Computed values

Q: What does GFN1-xTB (tight binding) give for NbRh<sub>8</sub> intermetallic in I4/mmm?
A: The atomic volume is 14.1 Å³/atom.

Task: estimate the r²SCAN result for the sodium cadmium iodide NaCdI<sub>3</sub> in R-3 ((0001) in-plane biaxial strain of -1%).
Answer: atomic volume 36.3 Å³/atom